We ran revTPSS on lautite (CuAsS) and found that its electronic density of states near the Fermi level (within about 0.4 eV) is 0.094 states/eV per atom.